Relaxed structures from a DFT study of the aqueous oxidation of the Si-Si bond of SiH3-SiH3 (a cluster model of silicon) by H2O2; no further explicit waters, one-step oxidation

They can include metastable forms and fragments. Learned potentials proposed many of the starting structures.

The reactants' complex (8 H, 2 O and 2 Si atoms, singlet), relaxed in B3LYP-D4 in a continuum of water:
12
pbc="F F F"
Si -0.133 -0.065 -1.624
Si -1.621 -0.377 0.165
O 2.079 -0.189 1.77
O 1.897 1.207 1.478
H 1.227 -0.533 -1.242
H -0.052 1.373 -1.989
H -0.577 -0.835 -2.816
H -2.992 0.058 -0.21
H -1.667 -1.81 0.559
H -1.176 0.422 1.339
H 2.062 -0.597 0.884
H 0.953 1.346 1.684

The products' complex (8 H, 2 O and 2 Si atoms, singlet), relaxed in B3LYP-D4 in a continuum of water:
12
pbc="F F F"
Si 0.95 0.481 1.391
Si -1.652 -0.526 0.005
O -0.11 0.061 0.183
O 1.134 0.425 -2.412
H 0.387 1.606 2.176
H 1.174 -0.684 2.279
H 2.214 0.888 0.742
H -1.872 -0.746 -1.44
H -2.623 0.463 0.531
H -1.785 -1.801 0.749
H 1.465 -0.451 -2.662
H 0.718 0.285 -1.54
